When an ordered monolayer of the alkyne C8H6 (R-C≡CH → RCC* + ½ H2, R = phenyl) on pristine Pt(111) (surface density 5 molecules per nm², 2 in each cell) is calculated with rev-vdW-DF2 (remark: this kind of calculation missed its lab check; includes a rearrangement of the surface), the monolayer thickness (from the uncoated surface's top atom to the molecules', not counting H) is 6.2 Å.
We ran rev-vdW-DF2 on an ordered monolayer of the amine C12H27N (R-NH2 → RNH2*, R = dodecyl) on pristine Al(111) (surface density 4.15 molecules per nm², 2 in each cell) (remark: this kind of calculation missed its lab check) and found that its monolayer thickness (from the uncoated surface's top atom to the molecules', not counting H) is 12.7 Å.
We ran rev-vdW-DF2 on an ordered monolayer of the thiol C18H38S (R-SH → RS* + H*, R = octadecyl, H* on a surface anion) on bare tetragonal SrTiO3(001), TiO2-ended (surface density 3.3 molecules per nm², 1 in each cell) (remark: this kind of calculation missed its lab check) and found that its monolayer thickness (from the uncoated surface's top atom to the molecules', not counting H) is 15.2 Å.
We ran rev-vdW-DF2 on an ordered monolayer of the carboxylic acid C12H24O3 (R-COOH → RCOO* + H*, R = 11-hydroxyundecyl, H* on a surface anion) on adsorbate-free monoclinic HfO$_2$(001) surface (surface density 2.53 molecules per nm², 2 in each cell) (remark: this kind of calculation missed its lab check; includes a rearrangement of the surface) and found that its monolayer thickness (from the uncoated surface's top atom to the molecules', not counting H) is 8.5 Å.
When an ordered monolayer of the carboxylic acid C12H24O3 (R-COOH → RCOO* + ½ H2, R = 11-hydroxyundecyl) on bare Au(111) (5.49 molecules per nm², 2 per cell) is calculated with rev-vdW-DF2 (remark: this kind of calculation missed its lab check; without the herringbone reconstruction), the monolayer thickness (from the uncoated surface's top atom to the molecules', not counting H) is 15.8 Å.
When an ordered monolayer of the alkyne C20H38 (R-C≡CH → RCC* + ½ H2, R = octadecyl) on pristine Ni(111) (surface density 5.5 molecules per nm², 2 in each cell) is calculated with rev-vdW-DF2 (remark: this kind of calculation missed its lab check), the monolayer thickness (from the uncoated surface's top atom to the molecules', not counting H) is 23.1 Å.
When an ordered monolayer of the aminosilane C14H16F17NSi (O-H* + R-SiMe2(NMe2) → O-SiMe2R* + HNMe2, R = 1H,1H,2H,2H-perfluorodecyl) on Si(111), with one OH on each top Si atom (2.61 molecules per nm², 1 per cell) is calculated with rev-vdW-DF2 (remark: this kind of calculation missed its lab check), the monolayer thickness (from the uncoated surface's top atom to the molecules', not counting H) is 13.1 Å.
When an ordered monolayer of the silanetriol C6H8O3Si (O-H* + R-Si(OH)3 → O-Si(OH)2R* + H2O, R = phenyl) on hydroxylated wurtzite ZnO(0001), with 5.6 bridging OH per nm² (surface density 3.7 molecules per nm², 2 in each cell) is calculated with rev-vdW-DF2 (remark: this kind of calculation missed its lab check; the polar slab has an unscreened field; the silanes aren't cross-linked; protons moved, so the layer isn't quite the equation's product; includes a rearrangement of the surface), the monolayer thickness (from the uncoated surface's top atom to the molecules', not counting H) is 5.8 Å.